Simulation summary

[r²SCAN] Sr2HfZrAs4 (#10): C11 = 135 GPa, C12 = 35.6 GPa, C13 = 46.9 GPa, C22 = 136 GPa, C23 = 47.2 GPa, C33 = 133 GPa
[r²SCAN] Ba3LaAu2Ga6 (#191): D(E_F) with spin-orbit interaction = 0.70 per eV per atom
[r²SCAN] LaPdAg (#62): mean net atomic charge of La from Bader analysis = 1.48 e, mean net atomic charge of Pd from Bader analysis = -1.02 e, mean net atomic charge of Ag from Bader analysis = -0.46 e
[r²SCAN] RbFeNbS3 (#11): magnetization M = 0.00 μB per atom
[r2SCAN shifted to the HSE06 gap] BaGeF6 (#166): ordinary refractive index at 589 nm = 1.49, refractive index along the c axis at 589 nm = 1.48
[r²SCAN] Ba2Pd3 (#64): unscreened free-carrier plasma energy ħω_p = 2.16 eV, minimum unscreened ħω_p over polarizations = 1.70 eV, lowest plasmon frequency = 8.15 eV, solar absorptance α_s (opaque) = 55 %, visible transmittance T_vis at a film thickness of 10 nm = 31 %, bandwidth of hyperbolic dispersion = 0.00 eV
[r²SCAN] Ti(TeO3)2 (#14): mean Bader basin volume V_Bader of Ti = 6.8 Å³, mean Bader basin volume V_Bader of Te = 19.4 Å³, mean Bader basin volume V_Bader of O = 15.4 Å³
[r²SCAN] TiNiPt3 (C2/m): NN Ni–Pt separation = 2.61 Å, NN Ti–Pt separation = 2.61 Å
[r2SCAN+U] KCaPu2Br8 (#10): Pu spin moment magnitude (with SOC) = 5.07 Bohr magnetons, total spin magnetization with SOC = 10.73 μB per formula unit
[r²SCAN] Ni2Pd3Cu (P4/mmm): imaginary part of the dielectric constant due to interband transitions at 3 eV = 11, imaginary part of the dielectric constant due to interband transitions at 5 eV = 5.0
[r2SCAN shifted to the HSE06 gap] AgRhS2 (P63/mmc): ordinary refractive index at 589 nm = 3.88, refractive index along the c axis at 589 nm = 4.67
[r²SCAN] FrIF2 (#166): density-of-states mass of conduction electrons = 0.85 m0, N_C (300 K) = 2e+19 cm⁻³, energy separation between the two lowest conduction bands = 2.79 eV, hole mass = 5.2 m0, effective hole mass for density of states calculations = 8.7 m0, valence-band effective DOS at 300 K = 6.4e+20 cm⁻³
[r2SCAN+rVV10] InPo (#160): R at λ = 450 nm = 48 %, R at λ = 550 nm = 42 %, R at λ = 633 nm = 38 %, R at λ = 650 nm = 37 %
[r²SCAN] MnNi6Rh (#123): ratio of absorption cross-section to particle volume for a small sphere suspended in water at wavelengths of 400 to 700 nm = 13 μm²/μm³, ratio of absorption cross-section to particle volume for a small sphere suspended in water at wavelengths of 700 to 1350 nm = 3.6 μm²/μm³
[r²SCAN] Ag2Nb4O11 (#9): ratio of bulk to shear moduli (K/G) = 3.80, longitudinal speed of sound = 5.69 km/s, transverse speed of sound = 2.51 km/s, average acoustic velocity = 2.83 km/s, Debye temperature θ_D = 366 K, glass limit of κ_lat = 1.1 W/(m K)
[r²SCAN] TiMo2 (#139): shear modulus G = 87.8 GPa, Young's modulus E = 230 GPa, ν = 0.31, calculated density = 8.46 g/cm³, bulk modulus = 203 GPa, universal anisotropy index A^U = 0.62
[r²SCAN] Ca2Au7Ga2 (#12): electronic density of states at the Fermi level N(E_F) = 0.34 per eV per atom
[r²SCAN] Cr3NiSb4 (#164): bare plasma frequency ω_pl = 3.31 eV, √⟨v_F²⟩ = 5.87 ×10⁵ m/s, bulk resistivity × electron mean free path = 28.5 ×10⁻¹⁶ Ω m², min. plasma freq. = 2.58 eV, max. plasma freq. = 3.61 eV, product of bulk resistivity and mean free path (ρ_0λ) along the optimal axis = 23.9 ×10⁻¹⁶ Ω m²
[r²SCAN] Ba3Zn2In3 (#63): formation energy from the elements = -0.44 eV/atom
[r²SCAN] K2Ag2US4 (#12): absolute difference between majority- and minority-spin VBM energies = 0.80 eV, opposite-spin conduction band edge above the CBM = 0.76 eV
[r²SCAN] Sc2NiZn3 (R-3m): ratio of absorption cross-section to particle volume for a small sphere suspended in water at wavelengths of 400 to 700 nm = 21 μm²/μm³, ratio of absorption cross-section to particle volume for a small sphere suspended in water at wavelengths of 700 to 1350 nm = 6.6 μm²/μm³
[r²SCAN] Nb3Mn7FeIn (#156): formation energy from the elements = -0.01 eV/atom
[r²SCAN] Li4Pr3Ge4 (#71): formation energy from the elements = -0.75 eV/atom
[r2SCAN+rVV10] AgInSeS (Cc): Se-site V_zz = -16.8 ×10²¹ V/m², (V_xx − V_yy)/V_zz at the Se site = 0.63, S-site V_zz = -6.61 ×10²¹ V/m², (V_xx − V_yy)/V_zz at the S site = 0.81, absolute value of the nuclear quadrupole coupling constant of sulfur = 11.1 MHz, highest S NQR frequency = 6.12 MHz